Simulation summary

At the rev-vdW-DF2 level, the reaction Ru(CH3C(O)CHC(CH2)O)(acac)(CO)2* → Ru(acac)(CO)2* + CH3C(O)CHC(CH2)O* on Ru(0001) (acac: acetylacetonate) (remark: this method missed its lab check; no saddle, as the path falls straight to the products) shows an energy of the proposed path's top above the adsorbed reactant of 0.39 eV.
At the RPBE//rev-vdW-DF2 level, the reaction Co(cyclo[C(CHCH3)CHCHCHCH])(EtCp)* → Co(EtCp)* + cyclo[C(CHCH3)CHCHCHCH]* on Al/Co-terminated CoAl(110) (remark: no saddle, as the path falls straight to the products; the top lies below the separated reactants or products) shows an energy of the proposed path's top above the adsorbed reactant of -0.47 eV.